AuLuPt3Zr in No. 8
functional: r2SCAN
remark: doubtful: it includes the strain energy of another functional's geometry
formation energy referenced to the C2/m phases of LuZrAu4 and LuZrPt4: -58.67 meV/atom

LuZrPtAu3 in Cm
functional: r2SCAN
remark: doubtful: it includes the strain energy of another functional's geometry
formation energy referenced to the C2/m phases of LuZrAu4 and LuZrPt4: -71.66 meV/atom